Simulation summary

Al2Cu4Y(101) slab (#139), t_film = 7.9 Å by HISS (remark: doubtful: it includes the strain energy of another functional's geometry) => specific surface energy 1.55 J/m²
FeGaIrTi(110) slab (#216), t_film = 6.3 Å by vdW-DF2 => work function 4.92 eV
Ba3SSe2 (#15), point defect As_S, 1 out of 6 by r²SCAN (remark: doubtful: two programs disagree under PBEsol) => maximum local spin moment 0.666 μ_B
Cd4MgO5(001) slab (#87), t_film = 4.6 Å by PBEsol => VBM depth below vacuum 4.99 eV
AgCu10Pt (#139) by HSE06 => calculated energy band gap 0.00 eV
LaNiO3 (R-3c), Cr substituting for Ni, 1 in 8 by HISS => electronic density of states near the Fermi level (within about 0.4 eV) 0.046 states/eV per atom, spin polarization near E_F 100 %, total spin moment per cell 10 μ_B, maximum local spin moment 2.579 μ_B
Au2LaZn2(100) slab (#139), t_film = 6.1 Å by r²SCAN => mean nearest-neighbor separation 2.708 Å, z_max − z_min of the slab's atomic positions 4.024 Å, separation of the closest pair of atoms 2.591 Å
CdCl6CsTl (#149) by MACE-MPA-0 (machine-learned potential) => elastic modulus C44 3.30 GPa, isotropic Poisson ratio (VRH) 0.279, longitudinal sound speed in the polycrystalline material 2.019 km s⁻¹, transverse wave speed c_T in a polycrystalline solid 1.118 km s⁻¹, θ_D^el 111.0 K
CaPtGe (P21/c) by PBEsol => bulk elastic modulus 68 GPa
Cd5S4Se (I-4), (100) surface, 18.6 Å film by LDA => VBM depth below vacuum 5.79 eV
HfPt3S8 (C2/m), sheet, 1 layer by HISS => electron affinity χ 4.81 eV
SrAu2Ga2Sn (P-3m1), (11-20) surface, 9.0 Å film by HSE06 (remark: doubtful: it includes the strain energy of another functional's geometry) => specific surface energy 0.61 J/m²
Br6Ca2Pb, point defect v_Ca⁰ in a sheet, 27-site supercell by HSEsol => electron affinity χ 6.52 eV
ZnIn2SnO6 (R3), Sb substituting for Sn, 1 in 7 by HSE06 => calculated largest spacing between adjacent energy levels near the Fermi level 2.742 eV, calculated HOMO-LUMO gap 0.000 eV
MgPb2Se5Sn2 (#44), point defect Se_Pb⁰ (site 2 of 2), 30-site supercell by HLE17 => calculated largest spacing between adjacent energy levels near the Fermi level 0.622 eV, calculated HOMO-LUMO gap 0.622 eV
Al2GaP3(110) slab (#20), t_film = 10.4 Å by PBEsol => VBM depth below vacuum 5.54 eV